## amorphous InGaZnO4 (cooled at 3 K/ps), Zn atom (bonded to 4 O; to 5 O without the defect; 3.60 Å from the defect) at interstitial H (charge -1; as a hydroxyl; nearest metals Ga at 2.4 Å, In at 2.6 Å, Ga at 2.7 Å, Ga at 2.9 Å and Zn at 3.1 Å)
r2SCAN meta-GGA results
remark: such values missed their lab check; a learned potential made the glass; metals trap two of the electrons, and in HSE06 such forms are almost never as stable as charge +1
C_Q (e²qQ/h) of ⁶⁷Zn: 22.7 MHz
EFG tensor asymmetry: 0.41